First-principles data

At the LDA level, Pt2PbGa2 (P63/mmc) shows a volume of 18.6 Å^3/atom.